Simulation summary

N2 on Co(0001); rev-vdW-DF2; shortest N-Co distance (adsorbate N, surface Co): 1.81 Å; N-N bond length of the adsorbed species: 1.12 Å
N2 on Co/Si-terminated CoSi(100); rev-vdW-DF2; shortest N-Co distance (adsorbate N, surface Co): 1.81 Å; N-N bond length of the adsorbed species: 1.12 Å